DFT results

kalicinite (KHCO₃) by r2SCAN and r2SCAN+rVV10 => ε_∞ 2.24, ionic dielectric constant 2.48, refractive index n 1.50, linear birefringence 0.191, sub-bandgap reflectance 0.040, electronic contribution to the polarizability 5.08 Å³ per formula unit; vs lab value: refractive index 1.482 (monoclinic, at 589 nm)
Ca2MgSbAs (Cmc21) by r2SCAN and r2SCAN+rVV10 => ε_∞ 8.41, ionic dielectric constant 6.28, refractive index n 2.90, linear birefringence 0.018, sub-bandgap reflectance 0.237, electronic contribution to the polarizability 23.5 Å³ per formula unit
KAg₂SbS₄ (I-42m) by r2SCAN and r2SCAN+rVV10 (remark: has imaginary modes) => ε_∞ 6.06, ionic dielectric constant 3.69, refractive index n 2.46, linear birefringence 0.256, sub-bandgap reflectance 0.178, electronic contribution to the polarizability 29.5 Å³ per formula unit
KTiCl₃ (P1) by HSE06 hybrid DFT => ε_∞ 2.85, refractive index n 1.69, linear birefringence 0.162, sub-bandgap reflectance 0.066, electronic contribution to the polarizability 11.8 Å³ per formula unit